DFT results

According to HSE12s, an Al-for-Ge substitution in Cu₂FeGeSe₄ (space group Fmm2, No. 42) (1 out of 4) has a net spin magnetisation per cell of 0.041 μ_B and a largest single-site spin moment (m_max) of 3.551 μ_B.

At the MACE-MPA-0 (machine-learned potential) level, ordered Sr₀.₅Ca₀.₅Mg₀.₂₅Zn₀.₇₅ (space group Fmmm, No. 69) shows a formation energy per atom of -0.16 eV atom⁻¹.

At the DFT (r2SCAN) level, a Fe-for-Nb substitution in hexagonal NbB₂ (1 out of 8) shows a substitutional energy of 2.36 eV.

At the DFT (r2SCAN) level, HfSi₃Ge₃C₇ (space group Cm, No. 8) shows an average volume per atom of 11.8 Å³ per atom.